Calculated properties

AlIn3O6 (Imm2); SevenNet-0 (machine-learned potential) (remark: doubtful: the cell and its end members may not have kept one structure); alloy formation enthalpy from the P63/mmc parent compounds Al2O3 and In2O3: 139.5 meV atom⁻¹